formula & space group & functional & incompressibility [GPa] & measured \\
\hline
Ag$_{3}$VO$_{4}$ (silver orthovanadate) & R3c & r2SCAN meta-GGA & 63 & - \\
titanium chromium iron nitride (Ti$_{6}$CrFe$_{5}$N$_{2}$) & R$\bar{3}$m & r2SCAN meta-GGA & 170 & - \\
RuScPb₂O₆ & C2/m, no. 12 & r2SCAN meta-GGA & 168 & - \\
orthorhombic magnesium metasilicate perovskite & - & r2SCAN meta-GGA & 257 & bulk modulus 258 GPa (perovskite, powder, static compression XRD) \\
high-temperature barium metasilicate & - & r2SCAN meta-GGA & 61 & - \\
MgSO$_{4}$·4H$_{2}$O & P1 & r²SCAN+rVV10 & 34 & - \\
Mn₂SiC & P6₃/mmc, no. 194 & r2SCAN meta-GGA & 190 & - \\
sodium bismuth vanadium oxide (NaBi$_{2}$VO$_{6}$) & Cc & r²SCAN+rVV10 & 54 & - \\
CdBeSe2 & Pna21 & r²SCAN+rVV10 & 66 & - \\
CrF$_{7}$O$_{2}$Tc$_{2}$ & C2/c & r²SCAN+U & 39 & - \\
Ti5VCrBi & P4/mmm & r2SCAN meta-GGA & 99 & - \\
AsCuFeO$_{5}$ & Pnma & r²SCAN+U & 130 & - \\